## ScAl4N5 (space group I-4m2), -2.25% uniaxial strain along [100]
PBEsol results
atomic volume: 11.1 A^3/atom